At the DFT (LDA) level, an antiparallel bilayer of BN in Ab Ac stacking (stacking sequence read from the bottom up, capital letters denote anions) (remark: not checked against measurements) shows an energy relative to Ab Ba stacking of 22.68 meV per unit cell and an interlayer spacing between the facing atomic planes of 3.540 Å.